DFT results

Compound & Symmetry & System & Method & Remark & Result & measured \\
\hline
CoPtCu3Al3 & P4mm, no. 99 & - & DFT-PBEsol & - & atomic volume 12.5 Å3/atom & - \\
Ti4Mo3 & R-3m & - & SCAN+rVV10 & - & atomic volume 15.9 Å3/atom & - \\
V3Al & Pm-3n & - & rMGGAC & - & electronic density of states near the Fermi level (within about 0.2 eV) 1.754 states/eV per atom & - \\
Sc4Sn3Ge & Pmm2 & - & MACE-MPA-0 (machine-learned potential) & - & modulus of rigidity (Hill average) 39.59 GPa; VRH Young's modulus 100.6 GPa; Voigt-Reuss-Hill Poisson ratio ν_VRH 0.271; v_L (polycrystal) 4.759 km/s; isotropic aggregate V_S 2.668 km/s; θ_D^el 312.2 K & - \\
Ir2Ni & Cmcm, no. 63 & - & DFT-HSE06 & - & θ_D^el 427.4 K & - \\
MgMnRu2 & R-3m, no. 166 & (0001)-plane biaxial strain: +3%, cell clamped out of plane & DFT-HSE06 & - & magnetization M 0.35 μB/atom & - \\
Pd7Al & I4/mmm, no. 139 & - & DFT-r2SCAN & - & electronic density of states near the Fermi level (within about 0.2 eV) 1.047 states/eV per atom & - \\
Ru3Pd3Al5In & Cmm2, no. 35 & - & DFT-PBEsol & - & atomic volume 14.1 Å3/atom & - \\
FeCo8 & I4/mmm, no. 139 & +1% axial strain in the [100] direction & DFT-PBEsol & - & length of lattice vector c 3.443 Å; theoretical density 9.241 g/cm^3; mean nearest-neighbour distance 2.430 Å; minimum first-shell distance around Co 2.418 Å; longest center-to-vertex distance in the Co coordination polyhedron 2.523 Å; mean lateral strain ε_lat -0.297 % & - \\
VCu3 & Fm-3m, no. 225 & - & r²SCAN+rVV10 & - & electronic density of states near the Fermi level (within about 0.2 eV) 0.530 states/eV per atom; mean Fermi velocity ⟨v_F⟩ 3.023 10⁵ m/s & - \\
PbSn2CdS4 & P2/m, no. 10 & - & DFT-r2SCAN & - & formation energy per atom -0.51 eV per atom & - \\
stannite Cu2HgSiTe4 & I-42m & - & DFT-HSE06 & - & a-axis lattice constant 6.152 Å; length of lattice vector c 11.92 Å; theoretical density 6.378 g/cm^3; mean nearest-neighbour distance 2.590 Å; minimum first-shell distance around Te 2.539 Å; longest center-to-vertex distance in the Te coordination polyhedron 2.847 Å & a = 6.092, c = 11.831 Å (stannite, 300 K), density = 6.551 g/cm³ (stannite, 300 K, X-ray) \\
Hf4VSSe9 & P3m1, no. 156 & - & r²SCAN+D3(BJ) & - & theoretical density 6.964 g/cm^3; mean nearest-neighbour distance 2.619 Å; a-axis lattice constant 3.697 Å; length of lattice vector c 30.37 Å; mean distance d_avg of the 6 nearest atoms from the V site 2.508 Å & - \\
Ga6In2N & Fm-3m & - & DFT-HSE06 & doubtful: it includes the strain energy of another functional's geometry & formation energy per atom 0.24 eV per atom & - \\
C4H10N2S4 & P2_1/c, no. 14 & at a pressure of 2 GPa & r²SCAN+D3(BJ) & - & longest center-to-vertex distance in the H coordination polyhedron 1.086 Å; volumetric change -10.27 % & - \\
GaAl4BP6 & Cm, no. 8 & +1% axial strain in the [010] direction & GFN1-xTB (tight binding) & - & atomic volume 20.0 Å3/atom & - \\